Calculated properties

compound, functional, threshold voltage [V], log10 of the gate leakage current density [A/cm²], areal carrier density in the channel [10¹²/cm²], "Φm,eff [eV]", interface separation work (W_sep) [J/m2]
"TiN-gated stack (high-k: 1.8 nm HfO2, IL: 0.5 nm SiO2) incorporating 2 N (O plane) and 4 Pt (contact plane)", PBE, 0.476, -3.55, 3.93, 4.67, 3.63